Simulation summary

CuAu-ordered Ga2PAs in No. 115, Sb at the As position, 1-in-8 replacement by vdW-DF-cx => calculated widest gap in the density of states around EF 0.990 eV, calculated HOMO-LUMO gap 0.990 eV; vs measured: undoped GaP0.5As0.5 (alloy, F-43m): band gap = 2.05 eV
WMo3S8 in No. 25, neutral W antisite on the Mo site (site 3 of 3), 24-atom simulation cell, with respect to the elemental phases by DFT-LDA (remark: doubtful: it includes the strain energy of another functional's geometry) => defect formation energy 0.16 eV
Al2B3P5 in No. 8, (010) surface plane, 3.4-Å-thick slab by DFT-LDA (remark: doubtful: it includes the strain energy of another functional's geometry) => surface energy γ 0.97 J m-2
BaRhAgAs2 in No. 119, (100) surface plane, 4.4-Å-thick slab by GGA-PBE => average distance from each atom to its closest neighbor 2.589 Å, film thickness measured between the outermost atomic centers 4.634 Å, separation of the closest pair of atoms 2.400 Å
Ti2SiGe in No. 12, (100) surface plane, 8.7-Å-thick slab by r2SCAN meta-GGA => work function Φ 3.70 eV
RuNiAl2 in No. 123 by GGA-PBE => atomic volume 12.9 Å3/atom
CdHgZn2S4 in No. 156, (11-20) surface plane, 4.0-Å-thick slab by vdW-DF-cx => electron affinity χ 3.42 eV
Sn2S2SeTe in No. 156, neutral vacant Se site, 24-atom simulation cell, with respect to the elemental phases by PET-MAD-S 1.6 (machine-learned potential) (remark: doubtful: it includes the strain energy of another functional's geometry) => defect formation energy 1.57 eV
Si2CGe in No. 160 by GGA-PBE => atomic volume 15.4 Å3/atom
Mg2Cd2SeTe3 in Cm by GGA-PBEsol (remark: doubtful) => static relative permittivity 9.4
triclinic copper metavanadate, (100) surface plane, 6.7-Å-thick slab by DFT-LDA (remark: doubtful) => magnetic moment per atom 0.05 μB per atom
Hf2ZrTiN4 in No. 139, Se at the N position (next to 2 Hf, 2 Ti and 2 Zr), 1-in-16 replacement by GGA-PBEsol (remark: doubtful) => substitution energy 4.47 eV
Nb2WMo2 in No. 139 by MACE-MPA-0 (machine-learned potential) => formation energy -0.09 eV/atom
InAl5N6 in No. 156, Ge at the In position, 1-in-4 replacement by GGA-PBEsol (remark: doubtful) => net spin magnetisation per cell 0.100 μB, highest spin magnetic moment among all atomic sites 0.006 μB
MnNi2Ge2 in No. 63 by GGA-PBEsol => N(E) within ~0.2 eV of EF 0.439 states/eV per atom, spin polarization near EF 6.62 %, highest spin magnetic moment among all atomic sites 3.440 μB
W2Mo2S5Se3 in Cm, sheet, 1 layer by r²SCAN+D3(BJ) => formation energy -0.80 eV/atom